According to HSE06@PBE, WMo3Te5Se3 (space group Pm) has a calculated energy band gap of 1.23 eV.

At the HSEsol level, CeHfO4 (space group P4/mmm) shows a calculated energy band gap of 3.63 eV.

When bulk Sb2Se3 (Pnma) is measured, the band gap is 1.2 eV (300 K). According to PBE+D3, a sheet of Sb2Se3 (space group Pnma) (2 layers) has a calculated energy band gap of 0.73 eV.

According to hybrid DFT (HSE06), a (010)-oriented surface of Al5P2As2Sb (space group Imm2) (4.0 Å film) has a calculated energy band gap of 2.07 eV.